Computed values

| crystal | system | method | remark | d$_{TS}$(H–O) of the bond formed in the reaction [Å] | d$_{TS}$(N–Si) of the bond formed in the reaction [Å] | d$_{TS}$(N–H) of the bond cleaved in the reaction [Å] | d$_{TS}$(O–Si) of the bond cleaved in the reaction [Å] | lower bound on the magnitude of the imaginary vibrational frequency at the transition state [cm-1] |
|---|---|---|---|---|---|---|---|---|
| model SiOCH: methylated a-SiO$_2$, 2.8 Si-CH$_3$ nm⁻², 1.4 OH nm⁻² | reaction imidazole → N2C3H3* + H* (by N-H scission, opening one of the surface's Si-O bonds), 1.45 nm² cell | r2SCAN+rVV10 | one patch of a glass that a learned potential made; the slab may have a lower form | 1.07 | 2.26 | 1.45 | 1.83 | 373 |